Formula & Space group & Theory & Formation enthalpy [eV per atom] \\
\hline
Bi2NiInO6 & Pc, monoclinic & r²SCAN+U & -1.4 \\